First-principles data

According to RPBE//r2SCAN+rVV10, the reaction C4H10N* + H2O → BuNH2 + OH* at a full inhibitor layer of butylamine (bound by BuNH2 → C4H10N* + ½ H2; 6.1 per nm²) on bare Cu(111) (1.48 nm² cell) (remark: r2SCAN+rVV10 missed its lab check on layers' densities and losses) has a reaction energy from the separated reactants to the adsorbed products of 0.50 eV, a ΔE_rxn (separated reactants → separated products) of -1.11 eV and a gaseous product desorption energy of -1.61 eV.
At the rev-vdW-DF2//r2SCAN+rVV10 level, the reaction O-H* + O-Hf(NMe2)3* → (O)2Hf(NMe2)2* + HNMe2 (later ligand exchange; following O-H* + Hf(NMe2)4 → O-Hf(NMe2)3* + HNMe2; the grafted Hf is bonded to one O and one OH of the surface) on amorphous HfO2 with 6.7 OH per nm² (1.19 nm² cell) (remark: not checked against measurements; one patch of a glass that a learned potential made) shows a reaction energy to the separated products of -0.17 eV, a reaction energy to the separated products at the best site found of -0.20 eV, a ΔEr to the adsorbed product state, prior to desorption of -0.72 eV and a ΔE_des of the gaseous product of 0.55 eV.
According to RPBE//rev-vdW-DF2, the reaction Ru(tmm)(CO)3* + O* → Ru(tmm)(CO)2* + CO2* on Ru(10-11) (tmm: trimethylenemethane) (remark: this method puts whole depositions too far uphill) has a reaction energy E_rxn, non-interacting separate adsorbates of 0.68 eV.
According to RPBE//r2SCAN+rVV10, the reaction SiMe3(OMe) → C4H11OSi* + H* (by C-H scission, with the H going to the surface's N; SiMe3(OMe) = methoxytrimethylsilane) on bare TiN(100) (1.16 nm² cell) (remark: not checked against measurements) has a reaction energy from the separated reactants to the adsorbed products of 1.40 eV.